A Fe interstitial defect in zincblende ZnS (#216) was studied in DD-RSH-CAM (remark: a lower state may be missing; a charge may not be stable; a further charge may be stable; this method missed its lab check), where its most positive stable charge state equals 3 e.

An As-on-In substitution in ordered In0.5Al0.5P (#115) was studied in HSE06, where its most positive stable charge state equals 2 e.

Within r2SCAN with HSE06 band edges, a Sr-on-Zr substitution in antiferroelectric ZrPbO3 (remark: a further charge may be stable) is found to have a most positive stable charge state of 0.00 e and a lowest stable charge state of -2 e.

A Li-on-Zr substitution in ordered Hf0.5Zr0.5O2 (#65) was studied in DD-RSH-CAM (remark: a further charge may be stable), where its most positive stable charge state equals 3 e and its lowest stable charge state equals -3 e.

Br on S's site in galena (PbS) (Fm-3m) was studied in r2SCAN+rVV10 with HSE06 band edges (remark: a further charge may be stable; this method missed its lab check), where its most positive stable charge state equals 1 e and its lowest stable charge state equals 0.00 e.

Ba on Te's site in α-TeO2 (P41212) was studied in DD-RSH-CAM (remark: a further charge may be stable), where its most positive stable charge state equals 0.00 e and its lowest stable charge state equals -2 e.

A Gd-on-Ti substitution in rhombohedral TiBaO3 was studied in r2SCAN with HSE06 band edges (remark: a further charge may be stable; this method missed its lab check), where its most positive stable charge state equals 1 e and its lowest stable charge state equals -1 e.

A Sr-on-Mo substitution in 2H-MoSe2 was studied in DD-RSH-CAM (remark: a further charge may be stable), where its most positive stable charge state equals 0.00 e.

Within DD-RSH-CAM, an Ir-on-Pb substitution in ordered PbZr0.5Ti0.5O3 (#160) (substitutional site 3a, coordination number 9 with O ligands, mean bond length at the site 2.77 Å) (remark: a lower state may be missing; a further charge may be stable) is found to have a most positive stable charge state of 4 e and a lowest stable charge state of -1 e.

Within r2SCAN with HSE06 band edges, a Co-on-Zn substitution in ordered Mg0.125Zn0.875Se (#216) (ordered-alloy cell, site 4b, Se coordination number 4, mean interatomic distance to these Se atoms 2.47 Å) (remark: this method missed its lab check) is found to have a most positive stable charge state of 0.00 e and a lowest stable charge state of -1 e.

Within r2SCAN+rVV10 with HSE06 band edges, a Cr-on-As substitution in monoclinic As2Se3 (occupying 4e with 3 Se neighbours at an average 2.42 Å) (remark: a further charge may be stable; this method missed its lab check) is found to have a most positive stable charge state of 1 e and a lowest stable charge state of -1 e.

Within HSE06, a Ba-on-Ga substitution in ordered Ga0.75Al0.25P (#215) (chemically ordered alloy) (remark: not checked against measurements) is found to have a most positive stable charge state of 1 e and a lowest stable charge state of -1 e.

Within DD-RSH-CAM, Pt on Mg's site in MgAl2O4 spinel (Fd-3m) (remark: the carriers may be the host's own; a charge may not be stable; a further charge may be stable) is found to have a most positive stable charge state of 4 e.

An I-on-Se substitution in rhombohedral Bi2Se3 (#166) (Wyckoff position 6c, coordinated by 3 Bi at an average distance of 2.85 Å) was studied in HSE06 (remark: a further charge may be stable; this method missed its lab check), where its most positive stable charge state equals 1 e and its lowest stable charge state equals 0.00 e.

Within DD-RSH-CAM, a Li-on-Ga substitution in zincblende GaSb (remark: a further charge may be stable) is found to have a most positive stable charge state of 0.00 e and a lowest stable charge state of -2 e.

A Cu-on-Zn substitution in ordered ZnSe0.25S0.75 (#215) (chemically ordered alloy) was studied in HSE06 (remark: a further charge may be stable; this method missed its lab check), where its most positive stable charge state equals 0.00 e and its lowest stable charge state equals -1 e.

A N interstitial defect in rhombohedral perovskite AlLaO3 was studied in DD-RSH-CAM (remark: a lower state may be missing; a further charge may be stable; this method missed its lab check), where its most positive stable charge state equals 3 e.

A Ge-on-Zn substitution in ordered Mg0.5Zn0.5O (#26) (chemically ordered alloy) was studied in DD-RSH-CAM (remark: a further charge may be stable), where its most positive stable charge state equals 2 e and its lowest stable charge state equals 0.00 e.

A Sr-on-Al substitution in yttrium aluminum garnet (Al5Y3O12) (substitutional site 16a, coordination number 6 with O ligands, mean bond length at the site 1.92 Å) was studied in DD-RSH-CAM (remark: this method missed its lab check), where its most positive stable charge state equals 1 e and its lowest stable charge state equals -1 e.

Li on In's site in zinc-blende InSb (F-43m) was studied in r2SCAN+rVV10 with HSE06 band edges (remark: a further charge may be stable; this method missed its lab check), where its most positive stable charge state equals 0.00 e and its lowest stable charge state equals -2 e.